According to DD-PBE0 on HSE06 geometries, Cl at the O position complexed with F at the O position in monoclinic zirconia (charge -1, spin 1/2, on the O site with 3 Zr at a mean 2.09 Å and the O site with 3 Zr at a mean 2.09 Å, about C1 symmetry, nucleus: Zr with 6 O at 2.09 to 2.37 Å and 1 Cl at 2.49 Å, with the most spin) (remark: hardly checked against measurements for such a metal; this charge is never the stable one; much of the isotropic part may be the PAW potential's error; the isotropic part is numerically unsure by about 3 MHz; the orbital term is left out, and may be large; the isotropic part lacks core polarization) has an a$_{iso}$(⁹¹Zr) of 50.3 MHz.